First-principles data

r2SCAN run on Ga3Ti4Zn (Fmmm) finished: real part of the dielectric constant at a wavelength of 633 nm = 2.4, imaginary part of the dielectric function at 633 nm = 17
r2SCAN run on Ag2Au9Ga4 (P-3m1) finished: real part of the dielectric constant at a wavelength of 633 nm = -17, imaginary part of the dielectric function at 633 nm = 9.9
r2SCAN run on Ba2InPt4Zn3 (P-4m2) finished: real part of the dielectric constant at a wavelength of 633 nm = -8.0, imaginary part of the dielectric function at 633 nm = 15
r2SCAN run on Hf2Ni4ZnIn (P-3m1) finished: real part of the dielectric constant at a wavelength of 633 nm = -0.43, imaginary part of the dielectric function at 633 nm = 14